Simulation summary

At the GAM level, Pb4SnS4Se (#166) (biaxially strained by +1% in the (0001) plane) shows a lowest optical phonon at the zone centre (negative if imaginary) of -84.95 cm⁻¹. At the r2SCAN meta-GGA level, Ta4GeSi (#97) shows a density of states within about 0.2 eV of the Fermi level of 0.522 states/eV per atom, a Drude plasma energy (mean over directions) of 3.562 eV, a Drude plasma energy (in the basal plane) of 3.308 eV, a Drude plasma energy (along c) of 4.023 eV, a resistivity times mean free path, ρλ (mean over directions) of 16.72 10⁻¹⁶ Ω m² and a resistivity times mean free path, ρλ (in the basal plane) of 18.59 10⁻¹⁶ Ω m². At the r2SCAN meta-GGA level, Cs2Li4Br5Cl (I-42m) shows a static dielectric constant of 6. Experiment gives WO3 (orthorhombic, Pbcn) at ambient pressure a density of 7160 kg/m³, or 7.16 g/cm³ (298 K). At the HSE06 hybrid DFT level, orthorhombic tungstic oxide (#60) (under 12 GPa pressure) shows a lattice constant a of 7.083 Å, a lattice constant b of 7.407 Å, a lattice constant c of 7.199 Å, a density of 8.153 g/cm³ and a change in volume of -14.48 %. According to HSE06 hybrid DFT, Mn3HgS2Te2 (#156) (remark: not the ground state) has a calculated band gap of 0.9 eV. At the rVV10 level, ZrAuCl6 (#2) (biaxially strained by -3% in the (010) plane) shows a volume of 25 Å³ per atom. According to HSE06 hybrid DFT, CoBiTe (#31) has a volume of 22 Å³ per atom. At the HISS level, LaIrSb (#109) shows a calculated band gap of 0.0 eV.